First-principles data

According to PBEsol, a monoclinic CsAuTeSe2(001) slab [C2/c, monoclinic] (film thickness 3.6 Å) has a γ_surf of 0.14 J/m^2. According to LDA, a cubic Cs2PoI6(111) slab [Fm-3m, cubic] (film thickness 13.5 Å) (remark: doubtful: it includes the strain energy of another functional's geometry) has a γ_surf of 0.09 J/m^2. At the PBEsol level, a monoclinic NiAl2(100) slab [C2/m, monoclinic] (film thickness 12.8 Å) shows a work function φ of 4.46 eV. At the r²SCAN+rVV10 level, a trigonal KNaCd2Sb2(11-20) slab [P-3m1, trigonal] (film thickness 9.6 Å) shows an IP of 3.94 eV. At the HSE06 level, a hexagonal MgRh2(10-10) slab [P63/mmc, hexagonal] (film thickness 4.4 Å) shows a work function φ of 4.09 eV. At the HSE06 level, a monoclinic Sr2InSn(100) slab [P21/m, monoclinic] (film thickness 12.5 Å) shows a calculated band gap of 0.00 eV. According to r2SCAN, a Ce_{Mo} center in scheelite-type strontium molybdate (substitution level 1/4) (remark: doubtful: it includes the strain energy of another functional's geometry) has a substitution energy of 2.27 eV. At the r2SCAN level, a neutral In-on-Al antisite (site 1 of 2) in Sc2InAl2N5 [Imm2] (50-atom cell) shows a calculated largest energy gap near the Fermi level of 1.855 eV and a calculated HOMO-LUMO energy gap ΔEHL of 1.855 eV.